When a metal with a share of the trapped electrons at interstitial H (charge -1; with two electrons trapped on metals) in amorphous InGaZnO₄ is calculated with r²SCAN ΔSCF (remark: not checked against measurements; a learned potential made the glass; some sites may ionize in a larger cell; some sites aren't minima in HSE06; most sites include a lasting rearrangement of the glass; most sites are probably less stable than at charge +1), the dispersion (1 s.d.) of indium 3d core-level shifts among the 67 such sites occupied by indium is 0.27 eV and the dispersion (1 s.d.) of zinc 2p core-level shifts among the 23 such sites occupied by zinc is 0.32 eV.